optB88-vdW//rev-vdW-DF2 predicts that the reaction Si2H6* + Cl* → SiH3SiH2* + HCl* on Ru/Si-terminated CsCl-type RuSi(110) precovered with 7.2 Cl per nm² (slab area 0.97 × 10⁻¹⁴ cm² per cell) (remark: the same calculation in rev-vdW-DF2 missed its lab check on clean surfaces' barriers; the barrier may be far too high, as the path may not begin at the reactant's lowest pose; the layer rearranges into a higher form than its reference, and a lower one may exist; it binds differently on the clean surface) has an energy of the transition state less that on the clean surface, both relative to the gas of 1.84 eV.
rev-vdW-DF2 gives an adsorbed rhenium cluster of 4 atoms on single-layer MoSe2 (no reaction with the surface) (remark: the same calculation in r2SCAN+rVV10 missed its lab check; rests on an intact structure that is metastable against reacting with the surface) an energy of the heaped or upright form less the flat-lying form of -0.75 eV.
r2SCAN+rVV10 predicts that the polar Pca2₁ phase of Hf0.5Zr0.5O2 with 3.12 cat.% Ge and 3.12 cat.% Ce (zero stress, single Hf15Zr15GeCeO64 SQS cell, homogeneous polarization switching with polar and spacer layers interchanged) (remark: another path to the same state is lower) has a volume per cation site (at the transition state) of 35.78 Å³ and a calculated band gap (at the transition state) of 2.57 eV.
DFT-r2SCAN gives C_3≡C• dangling bond near the interface of SiO2 on diamond(111) (0.9 Å into the diamond from interface 1) (remark: one site in one model; the same calculation in HSE06 failed its lab check on Si and SiC) a transition level above valence band of diamond (0/-1) of 2.65 eV.
HISS gives the complex formed by Al substituting for Si and C substituting for Si in alpha-quartz SiO2 (P3221, no. 154) (total magnetization (μB): 1 for q = 0, 0 for q = -1) (remark: the carrier changes its orbital on the way; one vibration describes it poorly; such barriers missed their lab check, and real ones can be far lower) a Marcus capture barrier (hole capture at charge -1) of 0.01 eV.
r2SCAN-D4/SMD//B3LYP-D4 gives OH⁻-mediated Si–O bond scission in the SiO2 model cluster Si(OSiH3)F2-OSiH3 in water (associative path, 1 extra explicit water, 1 M etchant) (remark: this method missed its lab check; in ωB97M-V/SMD it lies below a neighboring minimum, so is no barrier from that side; with so few waters the separated reactants lie too high, so the etchant seems too reactive) a Gibbs energy of the first transition state relative to the separated reactants (Si-O forms and H transfer, 25 °C) of 17.3 kJ/mol.
transition-state theory on PBEsol gives an isolated Ni adatom on Pd(100) (remark: the same calculation in r2SCAN+rVV10 missed its lab check on barriers) a rate per path of hopping in the easiest direction (25 °C) of 0.00012 s⁻¹, a rate per path of hopping in the easiest direction (100 °C) of 0.26 s⁻¹, a rate per path of hopping in the easiest direction (250 °C) of 1500 s⁻¹ and a rate per path of hopping in the easiest direction (400 °C) of 190000 s⁻¹.
ωB97M-V/SMD//B3LYP-D4 predicts that Mo-O bond breaking by acid hydrolysis (H3O⁺, aqueous) in the MoO2(OH)-OMoO2OH cluster model of MoO3 (explicit solvation by 6 extra waters, 1 molar etchant, hydrolytic mechanism) (remark: this method missed its lab check; the metal has fewer neighbors than in many solids, so may react far more easily than its film; the metal may hold too few waters; ωB97M-V's barriers on metals are below measured ones; forms with a further bridge, which can be much lower, were left out) has a gas-phase electronic part of the Gibbs energy barrier at 25 °C of 37.8 kJ/mol, a continuum solvation part of the Gibbs energy barrier at 25 °C of 9.0 kJ/mol, a zero-point part of the Gibbs energy barrier at 25 °C of -7.1 kJ/mol, a thermal enthalpy part of the Gibbs energy barrier at 25 °C of -1.1 kJ/mol and an entropic (-TΔS) part of the Gibbs energy barrier at 25 °C of -0.5 kJ/mol.
transition-state theory on PBEsol gives a lone In adatom at a square-microfaceted A step on Ru(0001) (remark: the same calculation in r2SCAN+rVV10 missed its lab check on barriers; only a scale, as the barrier is under 3 kT) a rate per path of descending the step by a hop (400 °C) of 5.7e+10 s⁻¹.
r2SCAN on HSE06 geometries predicts that the complex formed by Sc substituting for Al and a N self-interstitial in wurtzite AlN (P63mc, no. 186) (charge +1, spin 1, about Cs symmetry, nucleus: N with 1 N at 1.26 Å, 2 Al at 1.91 Å and 1 Sc at 2.44 Å, part of the defect, 1.26 Å from the atom with the most spin) has a quadrupole coupling eQVzz/h of ¹⁴N of -1.43 MHz and a net spin on the atom (in its Voronoi cell) of 0.681 electrons.
DFT-r2SCAN predicts that interstitial O near the interface in model 2 of a-SiO2 on a-InGaZnO4 (on the a-SiO2 side, 0.4 Å from interface 2, bonds: 2 O at charge +2, 1 Si and 2 Zn at charge -2) (remark: one site in one model; the same calculation in HSE06 missed its lab check) has an effective correlation energy U (charge +1) of 0.22 eV.
DFT-HSE06 gives F on O's site next to Sc on Mg's site in MgO (Fm-3m) (charge 0, spin 1, about Cs symmetry, nucleus: O with 6 Mg at 2.10 to 2.13 Å, 4.56 Å from the atom with the most spin, mean of 2 alike) (remark: the ground state is unsure) an isotropic ¹⁷O hyperfine coupling a of -12.9 MHz, an axial ¹⁷O hyperfine coupling b (A∥ = a + 2b) of -0.62 MHz, a quadrupole coupling eQVzz/h of ¹⁷O of 0.34 MHz, a field-gradient asymmetry η of 0.34, a net spin on the atom (in its Voronoi cell) of 0.011 electrons and a net s spin on the atom (in its PAW sphere) of 0.003 electrons.